Computed values

[LDA] YAgSe2 [P3m1, #156], (11-20) facet, 8.3 Å film: surface formation energy = 0.62 J/m²
[SevenNet-0 (machine-learned potential)] Zn2STe [R3m, #160], (11-20) facet, 6.1 Å film: surface formation energy = 0.20 J/m²